Computed values

formula & space group & system & theory & remark & result \\
\hline
Cs$_{2}$HgSiTe$_{4}$ & P$\bar{1}$ & - & r2SCAN+rVV10 & - & density 5.15 g/cm³; cohesive energy 2.82 eV/atom \\
Al$_{8}$Ge (aluminum germanide) & I4/mmm & - & r2SCAN & - & net magnetic moment 0.00 μB/atom \\
Mo6Os7Ir2N3 & Cm & (001) surface, slab: large & r2SCAN & - & adsorption energy of N by r2SCAN -1.41 eV; adsorption energy of O by r2SCAN -0.37 eV; adsorption energy of N less that of O by r2SCAN -1.05 eV \\
Mg2Hg8SeS9 & P-4m2 & - & r2SCAN+rVV10 & - & volume 25.2 Å³/atom \\
Rb$_{3}$NdSb$_{2}$O$_{6}$ & P$\bar{3}$m1 & (0001) facet & r2SCAN & with the H2O split & adsorption energy of H2O on a metal or metalloid ion -0.67 eV; adsorption energy of H2O on a metal or metalloid ion less that of NH3 -0.27 eV \\
Mg2NiO4 & P4122 & - & r2SCAN & - & formation energy -2.11 eV/atom \\
Ca6Cd2As2S5 & Cmmm & neutral S vacancy & r2SCAN & - & change of the net moment by a vacancy 0.00 μB \\
Na$_{2}$Sr$_{3}$(O$_{2}$)$_{4}$ & C2/c & - & derived from HSE06, and from the study of self-trapping (r2SCAN, with the carrier's self-interaction removed), with any spin-orbit correction & - & calculated band gap, with any spin-orbit shift, less the depth of the self-trapped hole's level 1.79 eV \\